DFT results

| Compound | Space group | Case | Theory | Remark | Result |
|---|---|---|---|---|---|
| V3B2 (vanadium boride) | P4/mbm, No. 127 | - | optB86b-vdW | - | electronic density of states near the Fermi level (within about 0.2 eV) 0.361 states/eV per atom |
| ordered Mg0.25Cd0.25Zn0.5S | Amm2, No. 38 | neutral Cd monovacancy (VCd), supercell of 32 atoms | optB88-vdW | doubtful: the moment doesn't fit the electron count, so bands are partly filled on this k-mesh | net magnetic moment of the simulation cell (spin only) 1.112 μB; maximum local spin moment 0.285 μB |